Crystal, Space group, System, Theory, Remark, Result
pristine (111) face of Cu2O, -, "ordered monolayer of the amine C10H6F17N (R-NH2 → RNH2*, R = 1H,1H,2H,2H-perfluorodecyl), grafting density 3.23 molecules/nm², 1 per simulation cell", rev-vdW-DF2, this kind of calculation missed its lab check; a non-stoichiometric surface may be more stable; includes a rearrangement of the surface, "d_SAM (top uncoated-surface atom to top adsorbate atom, excl. H) 12.2 Å"
reaction Rh(cod)(Cp)* → Rh(cyclo[CH2CH2CHCHCH2CHCHCH])(Cp)* + H* on Rh(211), -, "cod: 1,5-cyclooctadiene", rev-vdW-DF2, this method puts whole depositions too far uphill, reaction energy for separately adsorbed reactants and products -1.21 eV
polar orthorhombic (Pca21) Hf0.5Zr0.5O2 with Y on 12.5% of the cation sites and Nb on 12.5% of the cation sites, -, "stress-free, one quasi-random Hf12Zr12Y4Nb4O64 cell, single domain, axis 1 the long one and 3 along the polarization as counted from fluorite", r2SCAN, not checked against measurements, elastic stiffness C44 83 GPa; elastic stiffness C55 74 GPa; elastic stiffness C66 115 GPa
a-InGaZnO4, -, "Zn atom (bonded to 4 O; 3.89 Å from the defect) at an O vacancy holding one H (charge +1; as H on metal; the missing O was bonded to 2 In, 1 Ga and 1 Zn; nearest metals Ga at 2.0 Å, In at 2.3 Å, Zn at 2.3 Å, In at 2.4 Å and Zn at 3.3 Å)", LAK on r²SCAN geometries, "such values missed their lab check; a learned potential made the glass; the sign means little, as η is near 1", C_Q(⁶⁷Zn) -22.2 MHz
C on Si's site near the interface of nitrided SiO2 on 4H-SiC(11-20), -, "2.3 Å into the 4H-SiC from interface 2, at a site bonded to 3 C + 1 N", TASK, one site in one model; one charge is only metastable; the same calculation in HSE06 missed its lab check, thermodynamic charge-state transition energy (+1/0) measured from the valence band top of 4H-SiC -0.53 eV; thermodynamic charge-state transition energy (-1/-2) measured from the valence band top of 4H-SiC 3.03 eV
amorphous HfO2 with 6.7 OH per 100 Å² of surface, -, "reaction O-H* + HfCl4 → O-HfCl3* + HCl at a full inhibitor layer of hexanethiol (bound by HexSH + OH* → C6H13S* + H2O; 4.2 per nm²), less one molecule per cell,, lateral cell area 1.19 nm², under 10 Pa of gas", transition-state theory on r²SCAN+rVV10, not checked against measurements; a higher saddle may lie on the way; an unconfirmed saddle; one patch of a glass that a learned potential made; with estimated vibrations, "activation energy for reaction out of the adsorbed state from the Arrhenius equation at 250 °C 0.79 eV; base-10 logarithm of the Arrhenius A factor for reaction from the adsorbed precursor state in s⁻¹ at 250 °C 13.1; log10(k/s⁻¹) from the adsorbed state at 250 °C 5.5; log10 k_r (reverse reaction, k_r in s⁻¹) at 250 °C 9.4; log10 of the reactive sticking coefficient at 250 °C 0.0"
"NH2/NH-terminated β-Si3N4(0001) (6.0 NH2 nm⁻², 6.0 NH nm⁻²)", -, "band of the C-H stretch of CH3 bonded to N (the 2nd highest in wavenumber of 4 such; one mode per cell) at the reacting site after the step N-H* + Hf(NEtMe)4 → N-Hf(NEtMe)3* + HNEtMe, simulation cell of 1.5 nm²", PBEsol, "not checked against measurements; the product may have lower forms; rough, from few k-points", in-plane infrared intensity I_x + I_y per cell 25 km/mol
"N-doped 4H-SiC (P6₃mc, 1.0×10²¹ cm⁻³, 2.08% of C sites substituted)", -, "periodic neutral impurity centers of 3m symmetry, pseudo-cubic site with a first shell of 4 Si, pristine r2SCAN lattice vectors, non-SOC calculation", LAK on r²SCAN geometries, "the same calculation in HSE06 missed its lab check; another form is close in energy, and other methods may prefer it", computed doped-minus-undoped band gap difference using the host-like band edges -0.055 eV
"CH3F/PtSi(011), Si-terminated, axes b < a < c", -, -, r²SCAN+rVV10//rev-vdW-DF2, the same calculation in rev-vdW-DF2 missed its lab check on binding energies, harmonic Gibbs free energy of adsorption at 10 Pa and 200 °C 0.72 eV; harmonic Gibbs free energy of adsorption at 10 Pa and 300 °C 0.91 eV; harmonic Gibbs free energy of adsorption at 10 Pa and 400 °C 1.09 eV
"methylated amorphous SiO2 (a model of SiOCH), with 2.8 Si-CH3 and 1.4 OH per nm²", -, "reaction O-H* + TiCl4 → O-TiCl3* + HCl, 1.45 nm² cell", HSE06-D3(BJ)//r²SCAN+rVV10, not checked against measurements; one patch of a glass that a learned potential made; the slab may have a lower form, "reaction energy to the adsorbed products, relative to the separated reactants -0.72 eV; ΔE, separated reactants → separated products -0.36 eV; desorption energy of the gaseous by-product 0.36 eV"
"indium zinc oxide (amorphous, 1 In per 5 Zn)", -, "O atom (neighbours Zn at 1.91 Å (which has 4 O), Zn at 2.00 Å (4 O), Zn at 2.01 Å (4 O), Zn at 2.05 Å (4 O)), defect-free quenched configuration #2", r2SCAN, not checked against measurements; a learned potential made the glass, initial-state O 1s core-level shift (CLS) from the mean O binding energy in the defect-free film -0.26 eV
clean Ru(0001) surface, -, "reaction HfCl4 → HfCl3* + Cl* at a full inhibitor layer of (dimethylamino)trimethylsilane (bound by SiMe3(NMe2) → SiC5H14N* + ½ H2; 1.9 per nm²), supercell area of 1.57 nm²", r²SCAN+rVV10, "the inhibitors move aside, over an unknown barrier", Bader charge on the reacting Hf atom in the transition state 2.10 e; Bader charge on the reacting Cl atom in the transition state -0.60 e
C, Fd-3m, "Re on C's site, charge -1, no free-carrier scattering", r²SCAN + T-matrix and Boltzmann transport, "this method missed its lab check on dopants that give free carriers; rough, as it's largely extrapolated to long waves", lattice thermal conductivity (LTC) with 1 × 10^21 defects/cm^3 at T = 300 K 85.4 W m⁻¹ K⁻¹
polar orthorhombic (Pca21) Hf0.5Zr0.5O2 with Ho on 6.25% of the cation sites and compensating vacancies on 1.56% of the O sites, -, "zero external stress, one Hf15Zr15Ho2O63 SQS supercell, one domain, index 1 for the long axis and 3 for the polar axis, pointing along P relative to fluorite", r²SCAN+rVV10, not checked against measurements, elastic stiffness C11 375 GPa; elastic stiffness C22 385 GPa; elastic stiffness C33 379 GPa; elastic stiffness C23 127 GPa; elastic stiffness C13 117 GPa; elastic stiffness C12 150 GPa
fluorine-terminated silicon (111) with one fluorine atom on each outermost silicon atom, -, surface F atom (bonded to Si; level with the surface's top heavy atom; one of 9 alike), r²SCAN+rVV10, an idealized termination, fluorine–silicon bond length 1.60 Å
W adatom on the bcc W(310) surface, -, ideal truncation of the bulk crystal, PBEsol + transition-state theory with r²SCAN vibrations, the same calculation in r2SCAN missed its lab check, "log10 D_defect (cm²/s) at 300 °C, ⊥ [001] -27.1; log10 of the surface diffusivity δD_s perpendicular to [001] in cm³/s at 100 °C -52.6; log10 of the surface diffusivity δD_s perpendicular to [001] in cm³/s at 300 °C -37.3; log10 of the surface diffusivity δD_s perpendicular to [001] in cm³/s at 400 °C -33.1"
gaseous Ru(CO)(CNMe), -, name: carbonyl(methyl isocyanide)ruthenium, CCSD(T)//ωB97X-D3(BJ), not checked against measurements; a ground state's spin is unsure, IE_v 6.85 eV; adiabatic ionisation energy 6.57 eV; vertical electron affinity (VEA) 0.58 eV; electron affinity (adiabatic) 1.04 eV
"amorphous mixed oxide of indium, gallium and zinc in the atomic proportions 2:1:1", -, "In atom (bonded to 6 O; 3.92 Å from the defect) at an O vacancy holding one H (charge -1; as H on metal; the missing O was bonded to 3 In and 1 Zn; nearest metals In at 2.0 Å, In at 2.1 Å, Zn at 2.3 Å, In at 2.5 Å and Zn at 3.3 Å)", HSE06 on r²SCAN geometries, "such values missed their lab check, which had only other elements; a learned potential made the glass; it may ionize in a larger cell; metals trap two of the electrons, and in HSE06 such forms are almost never as stable as charge +1; includes a lasting rearrangement of the glass", nuclear quadrupole interaction constant C_Q(¹¹⁵In) -273 MHz
the reaction Al(CH3)Br* → AlBr* + CH3* on Al/Sc-terminated Al3Sc(111), -, -, rev-vdW-DF2, this method puts whole depositions too far uphill, reaction energy for separately adsorbed reactants and products 0.38 eV
sinoite (Si2N2O), -, "missing N atom, charge -2, spin 1/2, about C1 symmetry, nucleus: Si with 1 O at 1.64 Å and 3 N at 1.68 to 1.75 Å, 3.24 Å from the atom with the most spin", PBEsol on HSE06 geometries, -, spin density integrated over the atom's Voronoi cell 0.019 electrons
gaseous 2-C4F8, -, name: (E)-octafluoro-2-butene, r²SCAN-D4//ωB97X-D3(BJ), this method's mean absolute error is over its lab check's limit, IE_v 11.08 eV
gas-phase reaction TiMe4 + H2S → TiMe3(SH) + CH4, -, -, transition-state theory on ωB97M(2)//PBE0-D3(BJ), not checked against measurements; the barrier from the reactants' complex may be much higher, "log10(k′/s⁻¹), with k′ the pseudo-first-order rate constant at 100 Pa co-reactant and 200 °C -1.9; log10(k′/s⁻¹), with k′ the pseudo-first-order rate constant at 100 Pa co-reactant and 300 °C -1.0; log10(k′/s⁻¹), with k′ the pseudo-first-order rate constant at 100 Pa co-reactant and 400 °C -0.3"
N-for-O substitution in amorphous Ga-Zn oxide with 5 Ga to every 1 Zn, -, "O site, originally CN = 3 with r(O–Ga) = 1.82, 1.84, 1.95 Å, E_C − E_F = 0, w.r.t. ½N2 and ½O2", HSE06, "a learned potential made the glass; not checked against measurements, and a related check on crystals missed; one site in one model; may include the glass's own relaxation; includes a lasting rearrangement of the glass", charged-state formation energy (q = +1) 4.93 eV
an adlayer of Al(CH3) on Al/Ir-terminated IrAl(110), -, 1.02 nm² cell, optB88-vdW//rev-vdW-DF2, "not checked against measurements; at best metastable in rev-vdW-DF2; a forced packing, past saturation", "average formation energy per adsorbed species at 11.7 per square nanometre, referred to solid aluminum and the gases CH4 and H2 0.15 eV"
polar orthorhombic (Pca21) ZrO2 with Y on 6.25% of the cation sites and compensating vacancies on 1.56% of the O sites, -, "(001) film, equibiaxial strain +3%, one SQS realization, cell contents Zr30Y2O63", r²SCAN+rVV10, -, "cell volume normalised by the number of cation sites 35.74 Å^3; average polar distortion amplitude per anion, measured from the fluorite positions 0.227 Å; half the trace of the in-plane stress tensor (tensile positive) 10.5 GPa"
Y on Hf's site in a stack of orthorhombic Hf0.5Zr0.5O2 between TiN(111) electrodes with 5.6 more O per nm², -, "2.9 Å from the electrode's outer plane at interface 1, at a site bonded to 7 O, 6.3×10¹³ per cm²", LAK, one site in one model; not checked against measurements, formation energy at the electrode's Fermi level (against hcp Y and hcp Hf) -1.61 eV
SiI3N(C(CH3)(NCH(CH3)2))(CH(CH3)2) on the Co/Si-terminated CoSi2(110) surface, -, -, optB88-vdW//rev-vdW-DF2, "the same calculation in rev-vdW-DF2 missed its lab check; a lower, chelated state may have been missed", "surface binding energy of the adsorbate, E_b (negative if bound) -1.09 eV; formation energy referenced to gas-phase CH4, NH3, SiH4, HI and H2 2.82 eV"
amorphous In-Ga-Zn oxide (In:Ga:Zn = 5:1:6), -, "O atom (bonded to 1 In, 1 Ga and 1 Zn; 3.25 Å from the defect) at an O vacancy holding two H (charge 0; as two H on metals; the missing O was bonded to 3 In; nearest metals In at 2.0 Å, In at 2.4 Å, In at 2.5 Å, In at 2.6 Å and In at 3.1 Å)", r2SCAN, such values missed their lab check; a learned potential made the glass; includes a lasting rearrangement of the glass, ¹⁷O QCC (C_Q) 3.12 MHz; quadrupolar asymmetry parameter η_Q 0.58
gas-phase proton-transfer reaction SiHCl3 + CH3OH → SiHCl2OCH3 + HCl, -, -, CCSD(T)//ωB97X-D3(BJ), the same calculation in ωB97M-V missed its lab check on activation energies, "ΔH‡ (298 K, singlet path, vs. separated reactants) 52.8 kJ/mol"
"hydroxylated ZrO2(-111) in the monoclinic phase, with 4.5 bridging OH/nm²", -, "reaction O-H* + Hf(NMe2)4 → O-Hf(NMe2)3* + HNMe2 (Hf(NMe2)4 = tetrakis(dimethylamido)hafnium) at a full inhibitor layer of (dimethylamino)trimethylsilane (bound by SiMe3(NMe2) + H* → SiC3H9* + C2H7N; 3.0 per nm²), less one molecule per cell,, lateral cell area 1.33 nm², under 10 Pa of gas", transition-state theory on HSE06-D3(BJ)//r²SCAN+rVV10, not checked against measurements; with estimated vibrations, "log10 of the site-normalized net reaction rate in s⁻¹ at 150 °C, with competing channels neglected 0.5; log10 of the site-normalized net reaction rate in s⁻¹ at 250 °C, with competing channels neglected -0.8; log10 of the site-normalized net reaction rate in s⁻¹ at 350 °C, with competing channels neglected -1.6"
F(ads) on Ir(211) with an existing CO coverage of 7.3 nm⁻², -, A = 1.09 nm², r²SCAN+rVV10//rev-vdW-DF2, the same calculation in rev-vdW-DF2 missed its lab check on clean surfaces; the layer rearranges into a lower form than its reference, "surface binding energy of the adsorbate, E_b (negative if bound) -3.73 eV; change in adsorption energy relative to the clean surface (positive = weaker binding) 0.46 eV"
pristine (100) surface of TiN, -, "reaction [C4H9S]* + HfCl4 → Cl* + [C4H9S]HfCl3 at a full inhibitor layer of butanethiol (bound by BuSH → C4H9S* + ½ H2; 5.6 per nm²), lateral cell area 1.78 nm², under 10 Pa of gas", transition-state theory on r²SCAN+rVV10, "not checked against measurements; from a constrained structure, not a true saddle; in the adsorbed product the ligand only bridges to the surface; other bonds change too; the reference layer relaxed to a lower form; the top may be a constrained point on the way into the layer; with estimated vibrations", "log10 of the site-normalized net reaction rate in s⁻¹ at 150 °C, with competing channels neglected -29.0; log10 of the site-normalized net reaction rate in s⁻¹ at 250 °C, with competing channels neglected -23.6; log10 of the site-normalized net reaction rate in s⁻¹ at 350 °C, with competing channels neglected -19.9"